DFT results

| Crystal | Symmetry | System | Method | Remark | Energy relative to the Imm2 ordering with 67% unlike pairs [meV per atom] |
|---|---|---|---|---|---|
| BiInSb<sub>2</sub>Te<sub>6</sub> | C2 | 58% unlike-species pairs, C2 ordering | TM | doubtful: it includes the strain energy of another functional's geometry | 0.373 |